(cyclopentadienyl)tris(dimethylamido)hafnium adsorbed on a full inhibitor layer of 1,2,4-triazole (bound by triazole + OH* → C2H2N3* + H2O; 4.2 per nm²), less one molecule per cell, on amorphous HfO$_2$ surface with an OH density of 6.7 nm⁻² (cell footprint 1.19 nm², gas pressure set to 10 Pa) was studied in transition-state theory on ωB97M-V//r²SCAN+rVV10 (remark: not checked against measurements; one patch of a glass that a learned potential made; with estimated vibrations), where its log10 of the equilibrium fractional coverage by the intact molecule at 250 °C, ignoring reactions equals -5.6. Within transition-state theory on rev-vdW-DF2//r²SCAN+rVV10, the reaction [C7H17NO2Si]H* + Ru(EtCp)2 → [C7H17NO2Si]Ru(EtCp)* + EtCpH (Ru(EtCp)2 = bis(ethylcyclopentadienyl)ruthenium) at a full inhibitor layer of (3-aminopropyl)triethoxysilane (bound by APTES + H* → SiC7H18NO2* + C2H6O; 1.4 per nm²) on amorphous SiO$_2$ surface with an OH density of 4.1 nm⁻² (cell footprint 1.45 nm², gas pressure set to 10 Pa) (remark: not checked against measurements; one patch of a glass that a learned potential made; the separated products may be too high; the slab has a lower form; with estimated vibrations) is found to have an Arrhenius desorption energy E$_{des}$ of the gaseous product, T = 250 °C of 0.99 eV and a log10 of the first-order rate constant for desorption of the gaseous product in s⁻¹ at 250 °C of 11.0. The reaction Ru(C5H5)(CO)2* + H2 → RuH(CO)2* + CpH on amorphous Ta2O5 with 4.7 OH per nm², carrying the product of O-H* + RuCpEt(CO)2 → O-Ru(C5H5)(CO)2* + C2H6 (1.27 nm² cell, gas at 10 Pa) was studied in transition-state theory on optB88-vdW//r²SCAN+rVV10 (remark: not checked against measurements; a higher saddle may lie on the way; one patch of a glass that a learned potential made; the slab has a lower form), where its log10[k(250 °C)/s⁻¹] for the adsorbed precursor state reacting equals -3.1. The reaction [C4H7O]* + HfCp2Me2 → Me* + [C4H7O]Hf(C5H5)2Me* (HfCp2Me2 = bis(cyclopentadienyl)dimethylhafnium) at a full inhibitor layer of butanal (bound by butanal → C4H7O* + ½ H2; 3.8 per nm²), less one molecule per cell, on bare (0001) face of ruthenium (in-plane cell area 1.57 nm²) was studied in optB88-vdW//r²SCAN+rVV10 (remark: not checked against measurements), where its E(adsorbed products) − E(separated reactants) equals -1.85 eV. (dimethylamino)trimethylsilane adsorbed on bare Ta(110) (1.23 nm² cell) was studied in optB88-vdW//r²SCAN+rVV10 (remark: not checked against measurements), where its molecular adsorption energy, E(surface + molecule) − E(surface) − E(molecule) equals -1.03 eV. The reaction Ru(EtCp)* + H2 → RuH(EtCp)* + H* (with that H on an atom that held the fragment) on TiN(111), with a full layer of O in the places of the next N, and H on one O in three, carrying the product of O-H* + Ru(EtCp)2 → O-Ru(EtCp)* + EtCpH (in-plane cell area 0.93 nm²) was studied in r²SCAN+rVV10 (remark: not checked against measurements; the precursor's own reaction is doubtful; the reference surface relaxed to a lower form), where its E$_a$ from the adsorbed state equals 0.56 eV, its ΔE‡ relative to the separated reactants equals 0.46 eV and its E(adsorbed products) − E(separated reactants) equals 0.32 eV. Within r²SCAN+rVV10, (cyclopentadienyl)tris(dimethylamido)zirconium adsorbed on a full inhibitor layer of butanethiol (bound by BuSH → C4H9S* + ½ H2; 6.1 per nm²) on bare (110) face of tungsten (in-plane cell area 1.48 nm²) is found to have a shortest intermolecular H···H contact (molecule to inhibitor) of 2.26 Å, a precursor Zr height above the top non-hydrogen atom of the undisturbed layer of 4.5 Å and a total Bader charge of the adsorbed molecule of 0.01 e. The reaction Ru(tmm)(CO)3 → Ru(tmm)(CO)2* + CO (Ru(tmm)(CO)3 = tricarbonyl(trimethylenemethane)ruthenium) at a full inhibitor layer of butanethiol (bound by BuSH + NH2* → C4H9S* + NH3; 3.4 per nm²) on Si(100)-2×1 fully covered by H–Si–Si–NH$_2$ dimers with the same orientation along the row (cell footprint 1.18 nm², gas pressure set to 10 Pa) was studied in transition-state theory on optB88-vdW//r²SCAN+rVV10 (remark: not checked against measurements; a higher saddle may lie on the way; with estimated vibrations), where its log10 of the net turnover frequency in s⁻¹ at 150 °C, neglecting competing reactions equals -20.0, its log10 of the net turnover frequency in s⁻¹ at 250 °C, neglecting competing reactions equals -16.2 and its log10 of the net turnover frequency in s⁻¹ at 350 °C, neglecting competing reactions equals -13.6. The reaction Mo(CO)6 → Mo(CO)5* + CO* at a full inhibitor layer of bis(dimethylamino)dimethylsilane (bound by SiMe2(NMe2)2 → SiC6H17N2* + ½ H2; 2.0 per nm²) on bare Mo(110) (1.54 nm² cell, gas at 10 Pa) was studied in transition-state theory on optB88-vdW//r²SCAN+rVV10 (remark: not checked against measurements; from a constrained structure, not a true saddle; the inhibitors move aside, over an unknown barrier; the top may be a constrained point on the way into the layer; with estimated vibrations), where its log10 of the net turnover frequency in s⁻¹ at 150 °C, neglecting competing reactions equals -4.8, its log10 of the net turnover frequency in s⁻¹ at 250 °C, neglecting competing reactions equals -4.5 and its log10 of the net turnover frequency in s⁻¹ at 350 °C, neglecting competing reactions equals -4.3. The reaction [C6H6N]* + Ru(EtCp)2 → EtCp* + [C6H6N]Ru(EtCp) (Ru(EtCp)2 = bis(ethylcyclopentadienyl)ruthenium) at a full inhibitor layer of aniline (bound by aniline + OH* → C6H6N* + H2O; 3.3 per nm²), less one molecule per cell, on hydroxyl-covered hexagonal La$_2$O$_3$(0001) (OH coverage 10.0 nm⁻²) (in-plane cell area 1.20 nm²) was studied in rev-vdW-DF2//r²SCAN+rVV10 (remark: not checked against measurements; the slab has a lower form; the surface has many forms, and lower ones may exist), where its ΔE$_{rxn}$ (separated reactants → separated products) equals 2.66 eV. The reaction Ru(EtCp)2 → Ru(EtCp)* + EtCp* (Ru(EtCp)2 = bis(ethylcyclopentadienyl)ruthenium) at a full inhibitor layer of (dimethylamino)trimethylsilane (bound by SiMe3(NMe2) → SiC5H14N* + ½ H2; 2.0 per nm²), less one molecule per cell, on bare Rh(111) (0.99 nm² cell) was studied in optB88-vdW//r²SCAN+rVV10 (remark: not checked against measurements; its electronic state is in doubt; r2SCAN+rVV10's magnetism here may be an artefact), where its E(adsorbed products) − E(separated reactants) equals -1.56 eV. Within transition-state theory on r²SCAN+rVV10, the reaction HfCp(NMe2)3 → Hf(C5H5)(NMe2)2* + NMe2* (HfCp(NMe2)3 = (cyclopentadienyl)tris(dimethylamido)hafnium) at a full inhibitor layer of thiophene (bound by thiophene → C4H3S* + ½ H2; 4.7 per nm²) on bare (111) face of copper (cell footprint 1.48 nm², gas pressure set to 10 Pa) (remark: not checked against measurements; from a constrained structure, not a true saddle; the final products' energy is unknown; the inhibitors move aside, over an unknown barrier; with estimated vibrations) is found to have a log10 of the net turnover frequency in s⁻¹ at 150 °C, neglecting competing reactions of -42.8, a log10 of the net turnover frequency in s⁻¹ at 250 °C, neglecting competing reactions of -35.6 and a log10 of the net turnover frequency in s⁻¹ at 350 °C, neglecting competing reactions of -30.8. Within transition-state theory on optB88-vdW//r²SCAN+rVV10, the reaction Mo(NtBu)2(NMe2)* + H2 → MoH(NtBu)(NHtBu)(NMe2)* on amorphous MoO3 with 4.1 OH per nm² (a model of molybdenum's native oxide), carrying the product of O-H* + Mo(NtBu)2(NMe2)2 → O-Mo(NtBu)2(NMe2)* + HNMe2 (1.46 nm² cell, gas at 10 Pa) (remark: not checked against measurements; from a constrained structure, not a true saddle; one patch of a glass that a learned potential made; the product can fall back, so it assumes a further step that takes 1 s; with estimated vibrations) is found to have a log10 of the net turnover frequency in s⁻¹ at 150 °C, neglecting competing reactions of -10.4, a log10 of the net turnover frequency in s⁻¹ at 250 °C, neglecting competing reactions of -7.9, a log10 of the net turnover frequency in s⁻¹ at 350 °C, neglecting competing reactions of -8.0 and a log10 of the net turnover frequency in s⁻¹ at 450 °C, neglecting competing reactions of -8.3. The reaction MoCl5 → MoCl4* + Cl* at a full inhibitor layer of acetylacetone (enol) (bound by Hacac + OH* → C5H7O2* + H2O; 2.5 per nm²), less one molecule per cell, on disordered RuO$_2$ on Ru(0001) with an OH density of 3.8 nm⁻² (ruthenium native-oxide model) (in-plane cell area 1.57 nm²) was studied in optB88-vdW//r²SCAN+rVV10 (remark: not checked against measurements; its electronic state is in doubt; one patch of a glass that a learned potential made), where its ΔE‡ relative to the separated reactants equals -1.56 eV, its E$_a$ from the adsorbed state equals 0.75 eV and its inhibitor-induced shift in transition-state energy (inhibited minus uninhibited surface, each at its best site) equals 0.43 eV. Within transition-state theory on HSE06-D3(BJ)//r²SCAN+rVV10, WOCl4 adsorbed on a full inhibitor layer of aniline (bound by aniline + OH* → C6H6N* + H2O; 4.5 per nm²), less one molecule per cell, on amorphous Al2O3 with 7.2 OH per nm² (1.11 nm² cell, gas at 10 Pa) (remark: not checked against measurements; its electronic state is in doubt; one patch of a glass that a learned potential made; the slab has a lower form; with estimated vibrations) is found to have a log10 of the equilibrium fractional coverage by the intact molecule at 400 °C, ignoring reactions of -8.4. The reaction N-H* + NiCp2 → N-Ni(C5H5)* + CpH (NiCp2 = bis(cyclopentadienyl)nickel) on amorphous Si3N4 with 4.3 NH2 and 4.3 NH per nm² (1.16 nm² cell, gas at 10 Pa) was studied in transition-state theory on optB88-vdW//r²SCAN+rVV10 (remark: not checked against measurements; its edge-sharing tetrahedra may be unusually reactive; one patch of a glass that a learned potential made; the slab has a lower form), where its Arrhenius desorption energy E$_{des}$ of the gaseous product, T = 250 °C equals 0.91 eV and its log10 of the first-order rate constant for desorption of the gaseous product in s⁻¹ at 250 °C equals 10.5. Within transition-state theory on HSE06-D3(BJ)//r²SCAN+rVV10, the reaction Mo(cht)(CO)2* + H2 → Mo(cht)(CO)(H2)* + CO on Cu2O(100) with 5.6 bridging OH per nm² (a model of copper's native oxide), carrying the product of Mo(cht)(CO)3 → Mo(cht)(CO)2* + CO (cell footprint 1.43 nm², gas pressure set to 10 Pa) (remark: not checked against measurements; an unconfirmed saddle; the adsorbed and transition states count from slightly different forms of the surface; with estimated vibrations) is found to have a log10[k(250 °C)/s⁻¹] for the adsorbed precursor state reacting of -3.9.